DFT results

α-Al$_2$O$_3$(0001) (hydroxylated, bridging OH: 15.3 nm⁻²), gain peak (mostly the symmetric C-H stretch of CH3 bonded to Si) in the infrared difference spectrum (after less before, reacting groups only, field normal to the surface, 20 cm-1 line width) of the step O-H* + SiMe3Cl → O-SiMe3* + HCl, 1.4 nm² cell / r2SCAN+rVV10 (remark: such values missed their lab check in r2SCAN+rVV10; the product may have lower forms) / harmonic frequency 3011 1/cm
decomposition of chemisorbed or physisorbed CH$_3$CHCH$_2$ to surface-bound CH$_3$CHCH and H on Al/Sc-terminated Al$_3$Sc(111) / harmonic transition-state theory on rev-vdW-DF2 (remark: this method missed its lab check on barriers) / log10 k$_f$(200 °C) in s⁻¹ 5.1 / log10 k$_f$(300 °C) in s⁻¹ 6.5 / log10 k$_f$(400 °C) in s⁻¹ 7.5 / log10 of the site-normalized backward rate constant in s⁻¹ at unit coverages, 300 °C 5.0 / log10 of the reaction probability per incident gas molecule at 300 °C -3.8